formula & method & result \\
\hline
B-for-Si substitution at plane 3, site 4 (4-fold coordinated by Si) in a-Ti₀.₃₃Si₀.₆₇-on-Si contact sample 4 & r2SCAN (our DFT code, unrelaxed) & energy of segregation from the bulk -0.09 eV; electron barrier height shift 0.740 eV \\
P for Si in the film (site 2, with 1 Ti, 2 Ge and 2 Si as neighbours) at a contact of amorphous Ti0.50(Si,Ge)0.50 on Si0.5Ge0.5, sample 15 & HSE06 + SOC & energy of segregation from the bulk -0.83 eV; electron barrier height shift -0.142 eV \\
sample 17 of the junction between amorphous Ti₀.₅₀(Si,Ge)0.50 and the underlying Si₀.₅Ge₀.₅ with one As atom in an interstice of the film (site 3, coordination shell of 3 Ti, 2 Ge and 2 Si) & r2SCAN (VASP, relaxed) & energy of segregation from the bulk -0.72 eV; electron barrier height shift 0.129 eV; dopant-induced volume change 16.2 Å³ \\
As in a void of the film (site 2, with 2 Ti and 6 Si as neighbours) at a contact of amorphous Ti0.50Si0.50 on Si, sample 1 & r2SCAN (VASP, unrelaxed) & energy of segregation from the bulk 2.98 eV; electron barrier height shift 0.06 eV \\